First-principles data

Calculations on the (011) face of C<sub>8</sub>H<sub>40</sub>N<sub>4</sub>O<sub>16</sub>P<sub>4</sub> (space group No. 14) (top layer H (out of 4 H), then CH<sub>2</sub> (out of CH<sub>3</sub>O<sub>2</sub>), H (out of HN), half a plane of H, H, C, N (out of HN), HO<sub>2</sub> (out of CH<sub>3</sub>O<sub>2</sub>), 2 H, H, 3 H (out of 4 H) and CO, from the bulk band edges) with r2SCAN+rVV10 yield a VBM depth below vacuum of 6.1 eV.

Calculations on the (11-20) face of Ba<sub>4</sub>RhO<sub>6</sub> (space group No. 167) (top layer 2 Ba, then 2 O, from the bulk band edges) with HSE06 yield a VBM depth below vacuum of 3.2 eV.

Calculations on the (20-1) face of ordered AgAlTe<sub>0.5</sub>S<sub>1.5</sub> (space group No. 5) (top layer Ag, then S, from the bulk band edges) with r2SCAN yield a VBM depth below vacuum of 5.9 eV.

With r2SCAN, we obtain for the (20-1) face of K<sub>2</sub>Zn<sub>2</sub>Si<sub>8</sub>O<sub>19</sub> (space group No. 5) (top layer O, then Zn and O, from the bulk band edges) a VBM depth below vacuum of 7.9 eV.

With r2SCAN, we obtain for the (010) face of LiAlCl<sub>4</sub> (space group No. 14) (top layer 2 Cl (out of AlCl<sub>3</sub>), then AlCl (out of AlCl<sub>3</sub>) and Cl, from the bulk band edges) a VBM depth below vacuum of 8.5 eV.

Calculations on the (001) face of Sr<sub>3</sub>Fe<sub>2</sub>O<sub>8</sub> (space group No. 12) (top layer Sr, then 2 O, from the bulk band edges) with r2SCAN yield a VBM depth below vacuum of 3.1 eV.

Calculations on the (01-12) face of MnZr(BO<sub>3</sub>)<sub>2</sub> (space group No. 148) (top layer half a plane of O, then half a plane of B<sub>2</sub>O<sub>2</sub>, half a plane of O and MnZr, from the bulk band edges) with HSE06 yield a VBM depth below vacuum of 7.6 eV.

Calculations on the (10-11) face of hexagonal GdH<sub>3</sub> (space group No. 165) (top layer 2 H, then H and Gd, from the bulk band edges) with r2SCAN yield a VBM depth below vacuum of 4.3 eV.

With r2SCAN+rVV10, we obtain for the (0001) face of ordered W<sub>0.25</sub>Mo<sub>0.75</sub>S<sub>2</sub> (space group No. 187) (top layer S, then W, from the bulk band edges) a VBM depth below vacuum of 5.4 eV.

Calculations on the (100) face of CaCrP<sub>2</sub>O<sub>7</sub> (space group No. 2) (top layer O, then O, from the bulk band edges) with HSE06 yield a VBM depth below vacuum of 6.7 eV.

Calculations on the (010) face of Ca<sub>2</sub>RhNbO<sub>6</sub> (space group No. 14) (top layer half a plane of O, then half a plane of O, Ca, O, RhNb, O, Ca, 2 O, 2 O and Ca, from the bulk band edges) with HSE06 yield a VBM depth below vacuum of 7.0 eV.

Calculations on the (110) face of ordered CdTe<sub>0.25</sub>Se<sub>0.75</sub> (space group No. 215) (top layer Cd<sub>2</sub>Se<sub>2</sub>, then Cd<sub>2</sub>TeSe, from the bulk band edges) with HSE06 yield a VBM depth below vacuum of 6.1 eV.

With HSE06, we obtain for the (210) face of ullmannite-type BiIrSe (top layer half a plane of Ir, then Bi<sub>2</sub>Se<sub>2</sub>, from the bulk band edges) a VBM depth below vacuum of 5.0 eV.

Calculations on the (010) face of olivine Mn<sub>2</sub>GeS<sub>4</sub> (top layer MnGeS<sub>2</sub>, then S, from the bulk band edges) with HSE06 yield a VBM depth below vacuum of 5.9 eV.

With HSE06, we obtain for the (100) face of ordered Hf<sub>0.5</sub>Zr<sub>0.5</sub>Se<sub>2</sub> (space group No. 12) (top layer 2 Se, then HfZr, from the bulk band edges) a VBM depth below vacuum of 6.1 eV.

With HSE06, we obtain for a (101) slab of Ca1 F8 Li1 U1 (space group I4̄, No. 82) (terminated by F over F and CaF, from the bulk band edges) a VBM depth below vacuum of 8.3 eV.

With r2SCAN, we obtain for the (100) face of podlesnoite (BaCa<sub>2</sub>(CO<sub>3</sub>)<sub>2</sub>F<sub>2</sub>) (top layer BaF<sub>2</sub>, then CaO, from the bulk band edges) a VBM depth below vacuum of 5.5 eV.

With r2SCAN+rVV10, we obtain for the (01-12) face of Na<sub>2</sub>Hf(OH)<sub>6</sub> (space group No. 148) (top layer H, then O and Na, from the bulk band edges) a VBM depth below vacuum of 5.6 eV.

Calculations on the (001) face of AgMg<sub>2</sub>InS<sub>4</sub> (space group No. 121) (top layer half a plane of AgIn, then 2 S, from the bulk band edges) with HSE06 yield a VBM depth below vacuum of 7.5 eV.

With HSE06, we obtain for the (10-11) surface of rhombohedral YOF (space group R-3m) (ending in F over Y, from the bulk band edges) a VBM depth below vacuum of 8.2 eV.

Calculations on the (101) face of Ti<sub>3</sub>Pt<sub>4</sub>Bi<sub>2</sub>Sb<sub>2</sub> (space group No. 121) (top layer Bi, then Pt, from the bulk band edges) with HSE06 yield a VBM depth below vacuum of 4.6 eV.

Calculations on the (21-30) face of CdS (space group No. 186) (top layer half a plane of CdS, then CdS, from the bulk band edges) with r2SCAN+rVV10 yield a VBM depth below vacuum of 6.3 eV. In experiments on CdS (phase not stated), the ionisation energy is 7.26 eV (photothreshold).

With r2SCAN+rVV10, we obtain for the (010) face of Ba<sub>2</sub>HoInSe<sub>5</sub> (space group No. 36) (top layer Se, then InSe, from the bulk band edges) (remark: 4f levels left out) a VBM depth below vacuum of 6.0 eV.

With r2SCAN+rVV10, we obtain for the (021) face of C<sub>10</sub>H<sub>14</sub>CdN<sub>4</sub>O<sub>4</sub> (space group No. 2) (top layer N, then H, from the bulk band edges) a VBM depth below vacuum of 6.6 eV.